DFT results

TM run on CrIrNi (space group P21/m, monoclinic), (010) facet, d_slab = 10.4 Å finished: D(E) averaged from about 0.2 eV below to about 0.2 eV above EF = 0.976 states/eV per atom
DFT (PBEsol) run on YRh2Ga2, (100) film, ca. 8 Å thick, in the ordered crystal's own setting finished: lattice parameter along the a axis = 4.196 Å, lattice constant b = 9.903 Å, ⟨dNN⟩ = 2.542 Å, out-of-plane distance between the outermost atoms = 7.263 Å
PBEsol+D3(BJ) run on ordered In0.75Ga0.25Se, sheet (remark: doubtful) finished: ionization energy = 5.77 eV
DFT-LDA run on Tl2ZrBr6 (space group R-3, rhombohedral), sheet, number of layers: 2 finished: CBM depth below vacuum = 4.35 eV